## Si (space group #227), ordered alloy with Mg on 1 of 16 Si sites, neutral Si15Mg supercell, space group F-43m, uniaxial tension along [111], all other stress components relaxed
RPBE results
tensile Cauchy stress σ at a strain of 1%: 0.96 GPa
tensile Cauchy stress σ at a strain of 2.5%: 2.27 GPa
tensile Cauchy stress σ at a strain of 5%: 4.47 GPa
tensile Cauchy stress σ at a strain of 7.5%: 7.19 GPa
tensile Cauchy stress σ at a strain of 10%: 9.76 GPa
tensile Cauchy stress σ at a strain of 12.5%: 11.8 GPa